Computed values

formula & space group & method & E$_{f}$ [eV per atom] \\
\hline
CdSnI$_{3}$Br & Cm, monoclinic & rev-vdW-DF2 & -0.88 \\